First-principles data

Q: What does PBEsol give for IrHgTe4 (#10) (remark: without LO-TO splitting)?
A: The top zone-centre optical mode is 180 cm-1.

Q: What does LDA give for NpRh2Ge2 (#139)?
A: The net magnetic moment μ is 0.8 Bohr magnetons per atom.

Q: What does r2SCAN give for Ba2SrPbS4 (#10) (on the lattice of Ba2SrCaS4)?
A: The VRH shear modulus G is 29.50 GPa, the E_VRH is 75.37 GPa, the VRH Poisson's ratio is 0.278, the longitudinal sound velocity vl (polycrystalline) is 4.390 km/s and the polycrystalline transverse sound velocity is 2.435 km/s.

Q: What does PBEsol give for TaPt2 (#71) (remark: without LO-TO splitting)?
A: The top zone-centre optical mode is 173 cm-1.

Q: What does PBEsol give for SiGe4C3 (#121) (+3% biaxial strain in the (100) plane)?
A: The total energy per atom referenced to zero strain is 19.97 meV atom⁻¹ and the half-trace of the in-plane stress tensor (compression negative) is 7.390 GPa.

Q: What does PBEsol give for PdCoNiAuIn6 (#6) (+3% biaxial strain in the (001) plane, other dimensions held)?
A: The N(E) within ~0.2 eV of EF is 0.376 states/eV per atom and the half-trace of the in-plane stress tensor (compression negative) is 6.177 GPa.

Task: estimate the r2SCAN result for Ba3GeS4 (#123).
Answer: heat of formation -1.7 eV/atom

Q: What does r2SCAN give for Pt4NiHg (P4/mmm) (remark: without LO-TO splitting)?
A: The top zone-centre optical mode is 238 cm-1.